Computed values

- hydrogen-passivated silicon (110) surface outside the reaction site, reaction SiH3CH3(g) → SiH3* + CH3* (dissociative adsorption) at two top atoms that surface each other across a trough (bare Si and bare Si), slab model with a 1.25 nm² lateral cell: transition-state theory on r²SCAN+rVV10 (remark: this method missed its lab check on barriers) log10 of the number of barrier crossings per second per free site from the gas at 1 Torr, 400 °C -1.6, log10 of the number of barrier crossings per second per free site from the gas at 1 Torr, 600 °C -0.8, log10 of the number of barrier crossings per second per free site from the gas at 1 Torr, 800 °C -0.2, log10 of the number of barrier crossings per second per free site from the gas at 1 Torr, 1000 °C 0.2, common logarithm of the rate constant in s⁻¹ for the adsorbed reactant to cross the barrier at 400 °C 6.1, common logarithm of the rate constant in s⁻¹ for the adsorbed reactant to cross the barrier at 600 °C 7.1
- hydroxylated α-quartz SiO<sub>2</sub>(0001) surface with a geminal silanol density of 9.7 OH/nm², etch step (*O)2Si(OH)2 + FNO(g) → (*O)2SiF(OH) + OH(NO)(g) (FNO replacing OH), periodic surface cell, 1.44 nm² in area: transition-state theory on r²SCAN+rVV10 (remark: this method missed its lab check on barriers; a lower path may exist) common logarithm of the reaction frequency per free site in s⁻¹ at 25 °C, gas supplied at 1 Torr -4.5, common logarithm of the reaction frequency per free site in s⁻¹ at 250 °C, gas supplied at 1 Torr -2.4, common logarithm of the reaction frequency per free site in s⁻¹ at 600 °C, gas supplied at 1 Torr -1.1, lg(k/s⁻¹) at 25 °C, reactant already adsorbed 0.9, lg(k/s⁻¹) at 250 °C, reactant already adsorbed 5.0, lg(k/s⁻¹) at 600 °C, reactant already adsorbed 7.2